Computed values

gas-phase reaction between VOCl3 and SiH4 yielding the addition product VH(SiH3O)Cl3
functional: transition-state theory with Eckart tunneling on CCSD(T)//ωB97X-D3(BJ)
remark: not checked against measurements; may be far slower at low pressure; its basis overbinds saddles with such heavy atoms, so the barrier is probably too low
log₁₀[k∞(100 °C)/(cm³ molec⁻¹ s⁻¹)]: -29.2
log₁₀[k∞(200 °C)/(cm³ molec⁻¹ s⁻¹)]: -25.8
log₁₀[k∞(300 °C)/(cm³ molec⁻¹ s⁻¹)]: -23.6
log₁₀[k∞(400 °C)/(cm³ molec⁻¹ s⁻¹)]: -22.0

the gas-phase silylation SiH3N(CH3)2 + SiH2Cl2 → SiH3SiHCl2 + HN(CH3)2
functional: transition-state theory with Eckart tunneling on ωB97M-V//ωB97X-D3(BJ)
remark: not checked against measurements
log₁₀[k∞(100 °C)/(cm³ molec⁻¹ s⁻¹)]: -34.2
log₁₀[k∞(200 °C)/(cm³ molec⁻¹ s⁻¹)]: -30.1
log₁₀[k∞(300 °C)/(cm³ molec⁻¹ s⁻¹)]: -27.4
log₁₀[k∞(400 °C)/(cm³ molec⁻¹ s⁻¹)]: -25.6

ligand-exchange pathway from SnCl4 + Si2H6 to SnHCl3 + SiH3SiH2Cl in the gas phase
functional: transition-state theory with Eckart tunneling on r2SCAN-D4//ωB97X-D3(BJ)
remark: not checked against measurements
log₁₀[k∞(100 °C)/(cm³ molec⁻¹ s⁻¹)]: -30.0
log₁₀[k∞(200 °C)/(cm³ molec⁻¹ s⁻¹)]: -26.6
log₁₀[k∞(300 °C)/(cm³ molec⁻¹ s⁻¹)]: -24.3
log₁₀[k∞(400 °C)/(cm³ molec⁻¹ s⁻¹)]: -22.7

reaction of ZrCl4 with CH3OH to form Zr(CH3O)Cl3 and HCl in the gas phase
functional: transition-state theory with Eckart tunneling on PBE0-D3(BJ)//ωB97X-D3(BJ)
remark: the same calculation in ωB97M-V missed its lab check on rates
log₁₀[k∞(100 °C)/(cm³ molec⁻¹ s⁻¹)]: -13.9
log₁₀[k∞(200 °C)/(cm³ molec⁻¹ s⁻¹)]: -13.9
log₁₀[k∞(300 °C)/(cm³ molec⁻¹ s⁻¹)]: -13.8
log₁₀[k∞(400 °C)/(cm³ molec⁻¹ s⁻¹)]: -13.7

gas-phase reaction between WO2Cl2 and SiH4 yielding the addition product WO(SiH3)(OH)Cl2
functional: transition-state theory with Eckart tunneling on r2SCAN-D4//ωB97X-D3(BJ)
remark: not checked against measurements; may be far slower at low pressure
log₁₀[k∞(100 °C)/(cm³ molec⁻¹ s⁻¹)]: -34.2
log₁₀[k∞(200 °C)/(cm³ molec⁻¹ s⁻¹)]: -29.9
log₁₀[k∞(300 °C)/(cm³ molec⁻¹ s⁻¹)]: -26.9
log₁₀[k∞(400 °C)/(cm³ molec⁻¹ s⁻¹)]: -24.8

gas-phase reaction Hf(CH3)2Cp2 + SiF(OH)(OSiH3)2 → Hf(OSiF(OSiH3)2)(CH3)Cp2 + CH4, second reactant: a molecular model of a silanol beside a fluoride; surface modeled: silica
functional: transition-state theory with Eckart tunneling on PBE0-D3(BJ)//ωB97X-D3(BJ)
remark: not checked against measurements; overstated, as the saddle lies below the reactants
log₁₀[k∞(100 °C)/(cm³ molec⁻¹ s⁻¹)]: -18.8
log₁₀[k∞(200 °C)/(cm³ molec⁻¹ s⁻¹)]: -18.7
log₁₀[k∞(300 °C)/(cm³ molec⁻¹ s⁻¹)]: -18.7
log₁₀[k∞(400 °C)/(cm³ molec⁻¹ s⁻¹)]: -18.6

ligand-exchange pathway from WF6 + SiH2I2 to WF5I + SiH2FI in the gas phase
functional: transition-state theory with Eckart tunneling on ωB97M-V//ωB97X-D3(BJ)
remark: not checked against measurements
log₁₀[k∞(100 °C)/(cm³ molec⁻¹ s⁻¹)]: -33.0
log₁₀[k∞(200 °C)/(cm³ molec⁻¹ s⁻¹)]: -29.2
log₁₀[k∞(300 °C)/(cm³ molec⁻¹ s⁻¹)]: -26.7
log₁₀[k∞(400 °C)/(cm³ molec⁻¹ s⁻¹)]: -24.9

ligand-exchange pathway from GeH4 + SiH2Cl2 to GeH3Cl + SiH3Cl in the gas phase
functional: transition-state theory with Eckart tunneling on PBE0-D3(BJ)//ωB97X-D3(BJ)
remark: not checked against measurements
log₁₀[k∞(100 °C)/(cm³ molec⁻¹ s⁻¹)]: -37.1
log₁₀[k∞(200 °C)/(cm³ molec⁻¹ s⁻¹)]: -31.9
log₁₀[k∞(300 °C)/(cm³ molec⁻¹ s⁻¹)]: -28.5
log₁₀[k∞(400 °C)/(cm³ molec⁻¹ s⁻¹)]: -26.0

the gas-phase protolysis Pt(CH2CHCH2)2 + CH3OH → Pt(CH2CHCH2)(CH3O) + CH3CHCH2
functional: transition-state theory with Eckart tunneling on r2SCAN-D4//ωB97X-D3(BJ)
remark: the same calculation in ωB97M-V missed its lab check on rates
log₁₀[k∞(100 °C)/(cm³ molec⁻¹ s⁻¹)]: -19.9
log₁₀[k∞(200 °C)/(cm³ molec⁻¹ s⁻¹)]: -18.6
log₁₀[k∞(300 °C)/(cm³ molec⁻¹ s⁻¹)]: -17.8
log₁₀[k∞(400 °C)/(cm³ molec⁻¹ s⁻¹)]: -17.2

vapor-phase oxidative addition (OA) step RhCl(PF3)2 + H2O → RhH(OH)Cl(PF3)2
functional: transition-state theory with Eckart tunneling on PBE0-D3(BJ)//ωB97X-D3(BJ)
remark: the same calculation in ωB97M-V missed its lab check on rates; may be far slower at low pressure
log₁₀[k∞(100 °C)/(cm³ molec⁻¹ s⁻¹)]: -23.2
log₁₀[k∞(200 °C)/(cm³ molec⁻¹ s⁻¹)]: -21.2
log₁₀[k∞(300 °C)/(cm³ molec⁻¹ s⁻¹)]: -19.9
log₁₀[k∞(400 °C)/(cm³ molec⁻¹ s⁻¹)]: -18.9

the gas-phase ligand exchange WCl5 + Zn(C2H5)2 → W(C2H5)Cl4 + Zn(C2H5)Cl
functional: transition-state theory with Eckart tunneling on ωB97M-V//ωB97X-D3(BJ)
remark: not checked against measurements; overstated, as the saddle lies below the reactants; strong spin-orbit coupling is left out
log₁₀[k∞(100 °C)/(cm³ molec⁻¹ s⁻¹)]: -13.1
log₁₀[k∞(200 °C)/(cm³ molec⁻¹ s⁻¹)]: -13.7
log₁₀[k∞(300 °C)/(cm³ molec⁻¹ s⁻¹)]: -14.0
log₁₀[k∞(400 °C)/(cm³ molec⁻¹ s⁻¹)]: -14.3

ligand-exchange pathway from BBr3 + SiH2Cl2 to BBr2Cl + SiH2BrCl in the gas phase
functional: transition-state theory with Eckart tunneling on PW6B95-D3(BJ)//ωB97X-D3(BJ)
remark: not checked against measurements
log₁₀[k∞(100 °C)/(cm³ molec⁻¹ s⁻¹)]: -29.7
log₁₀[k∞(200 °C)/(cm³ molec⁻¹ s⁻¹)]: -26.5
log₁₀[k∞(300 °C)/(cm³ molec⁻¹ s⁻¹)]: -24.4
log₁₀[k∞(400 °C)/(cm³ molec⁻¹ s⁻¹)]: -23.0

reaction of SiCl4 with CH3OH to form SiCl3OCH3 and HCl in the gas phase
functional: transition-state theory with Eckart tunneling on CCSD(T)//ωB97X-D3(BJ)
remark: the same calculation in ωB97M-V missed its lab check on rates
log₁₀[k∞(100 °C)/(cm³ molec⁻¹ s⁻¹)]: -24.4
log₁₀[k∞(200 °C)/(cm³ molec⁻¹ s⁻¹)]: -22.2
log₁₀[k∞(300 °C)/(cm³ molec⁻¹ s⁻¹)]: -20.7
log₁₀[k∞(400 °C)/(cm³ molec⁻¹ s⁻¹)]: -19.7

reaction of GaF3 with HCl to form GaClF2 and HF in the gas phase
functional: transition-state theory with Eckart tunneling on r2SCAN-D4//ωB97X-D3(BJ)
remark: the same calculation in ωB97M-V missed its lab check on rates; overstated, as the saddle lies below the reactants
log₁₀[k∞(100 °C)/(cm³ molec⁻¹ s⁻¹)]: -9.4
log₁₀[k∞(200 °C)/(cm³ molec⁻¹ s⁻¹)]: -9.3
log₁₀[k∞(300 °C)/(cm³ molec⁻¹ s⁻¹)]: -9.4
log₁₀[k∞(400 °C)/(cm³ molec⁻¹ s⁻¹)]: -9.5

the gas-phase ligand exchange VOCl3 + Si2H6 → VH(O)Cl2 + SiH3SiH2Cl
functional: transition-state theory with Eckart tunneling on ωB97M-V//ωB97X-D3(BJ)
remark: not checked against measurements
log₁₀[k∞(100 °C)/(cm³ molec⁻¹ s⁻¹)]: -28.2
log₁₀[k∞(200 °C)/(cm³ molec⁻¹ s⁻¹)]: -25.3
log₁₀[k∞(300 °C)/(cm³ molec⁻¹ s⁻¹)]: -23.3
log₁₀[k∞(400 °C)/(cm³ molec⁻¹ s⁻¹)]: -22.0

gas-phase reaction Hf(CH3)2Cp2 + cyclo[OSiH2OSiH2OSiH2OSiH2] → Hf(OSiH2OSiH2OSiH2OSiH2CH3)(CH3)Cp2, second reactant: a molecular model of a siloxane ring of four Si; surface modeled: silica
functional: transition-state theory with Eckart tunneling on PBE0-D3(BJ)//ωB97X-D3(BJ)
remark: not checked against measurements
log₁₀[k∞(100 °C)/(cm³ molec⁻¹ s⁻¹)]: -28.4
log₁₀[k∞(200 °C)/(cm³ molec⁻¹ s⁻¹)]: -26.3
log₁₀[k∞(300 °C)/(cm³ molec⁻¹ s⁻¹)]: -24.8
log₁₀[k∞(400 °C)/(cm³ molec⁻¹ s⁻¹)]: -23.8

gas-phase reaction Ru(chd)(CO)2 + Si(NH2)(OSiH3)3 → RuH(NHSi(OSiH3)3)(chd)(CO)2, second reactant: a molecular model of an amino group on oxide; surface modeled: silicon oxynitride; chd: 1,3-cyclohexadiene
functional: transition-state theory with Eckart tunneling on r2SCAN-D4//ωB97X-D3(BJ)
remark: not checked against measurements; the pair has a much lower bound form, so the molecule may stay on the site instead
log₁₀[k∞(100 °C)/(cm³ molec⁻¹ s⁻¹)]: -25.9
log₁₀[k∞(200 °C)/(cm³ molec⁻¹ s⁻¹)]: -24.2
log₁₀[k∞(300 °C)/(cm³ molec⁻¹ s⁻¹)]: -23.1
log₁₀[k∞(400 °C)/(cm³ molec⁻¹ s⁻¹)]: -22.3

gas-phase abstraction WH2Cp2 + H → WHCp2 + H2
functional: transition-state theory with Eckart tunneling on ωB97M-V//ωB97X-D3(BJ)
remark: not checked against measurements; in ωB97M-V at 300 °C it's limited by collisions, so only an upper bound; overstated, as the saddle lies below the reactants; strong spin-orbit coupling is left out
log₁₀[k∞(100 °C)/(cm³ molec⁻¹ s⁻¹)]: -8.7
log₁₀[k∞(200 °C)/(cm³ molec⁻¹ s⁻¹)]: -8.6
log₁₀[k∞(300 °C)/(cm³ molec⁻¹ s⁻¹)]: -8.6
log₁₀[k∞(400 °C)/(cm³ molec⁻¹ s⁻¹)]: -8.5

gas-phase reaction CH3C(O)OH + Si(CH3)(OSiH3)3 → CH4 + Si(OSiH3)3(OC(O)(CH3)), second reactant: a molecular model of a methyl; surface modeled: a low-k organosilicate
functional: transition-state theory with Eckart tunneling on ωB97M-V//ωB97X-D3(BJ)
remark: not checked against measurements
log₁₀[k∞(100 °C)/(cm³ molec⁻¹ s⁻¹)]: -36.6
log₁₀[k∞(200 °C)/(cm³ molec⁻¹ s⁻¹)]: -32.4
log₁₀[k∞(300 °C)/(cm³ molec⁻¹ s⁻¹)]: -29.6
log₁₀[k∞(400 °C)/(cm³ molec⁻¹ s⁻¹)]: -27.5

bimolecular gas-phase abstraction step H + WOCl4 → WOCl3 + HCl
functional: transition-state theory with Eckart tunneling on r2SCAN-D4//ωB97X-D3(BJ)
remark: not checked against measurements; strong spin-orbit coupling is left out
log₁₀[k∞(100 °C)/(cm³ molec⁻¹ s⁻¹)]: -8.9
log₁₀[k∞(200 °C)/(cm³ molec⁻¹ s⁻¹)]: -9.0
log₁₀[k∞(300 °C)/(cm³ molec⁻¹ s⁻¹)]: -9.1
log₁₀[k∞(400 °C)/(cm³ molec⁻¹ s⁻¹)]: -9.1

reaction of Zn(CH3)2 with HCOOH to form Zn(HCOO)(CH3) and CH4 in the gas phase
functional: transition-state theory with Eckart tunneling on CCSD(T)//ωB97X-D3(BJ)
remark: the same calculation in ωB97M-V missed its lab check on rates; its basis overbinds saddles with such heavy atoms, so the barrier is probably too low
log₁₀[k∞(100 °C)/(cm³ molec⁻¹ s⁻¹)]: -14.9
log₁₀[k∞(200 °C)/(cm³ molec⁻¹ s⁻¹)]: -14.7
log₁₀[k∞(300 °C)/(cm³ molec⁻¹ s⁻¹)]: -14.6
log₁₀[k∞(400 °C)/(cm³ molec⁻¹ s⁻¹)]: -14.4

gas-phase protolysis MoH2Cp2 + HCl → MoH2CpCl + CpH
functional: transition-state theory with Eckart tunneling on ωB97M-V//ωB97X-D3(BJ)
remark: this method missed its lab check on rates
log₁₀[k∞(100 °C)/(cm³ molec⁻¹ s⁻¹)]: -30.4
log₁₀[k∞(200 °C)/(cm³ molec⁻¹ s⁻¹)]: -26.7
log₁₀[k∞(300 °C)/(cm³ molec⁻¹ s⁻¹)]: -24.3
log₁₀[k∞(400 °C)/(cm³ molec⁻¹ s⁻¹)]: -22.6

gas-phase abstraction Ti(N(CH3)2)3Cp + H → Ti(CH3NCH2)(N(CH3)2)2Cp + H2
functional: transition-state theory with Eckart tunneling on r2SCAN-D4//ωB97X-D3(BJ)
remark: not checked against measurements
log₁₀[k∞(100 °C)/(cm³ molec⁻¹ s⁻¹)]: -8.8
log₁₀[k∞(200 °C)/(cm³ molec⁻¹ s⁻¹)]: -9.1
log₁₀[k∞(300 °C)/(cm³ molec⁻¹ s⁻¹)]: -9.3
log₁₀[k∞(400 °C)/(cm³ molec⁻¹ s⁻¹)]: -9.4

the gas-phase protolysis WH2Cp2 + N2H4 → WH2(NH2NH)Cp + CpH
functional: transition-state theory with Eckart tunneling on PBE0-D3(BJ)//ωB97X-D3(BJ)
remark: the same calculation in ωB97M-V missed its lab check on rates
log₁₀[k∞(100 °C)/(cm³ molec⁻¹ s⁻¹)]: -34.9
log₁₀[k∞(200 °C)/(cm³ molec⁻¹ s⁻¹)]: -30.6
log₁₀[k∞(300 °C)/(cm³ molec⁻¹ s⁻¹)]: -27.7
log₁₀[k∞(400 °C)/(cm³ molec⁻¹ s⁻¹)]: -25.7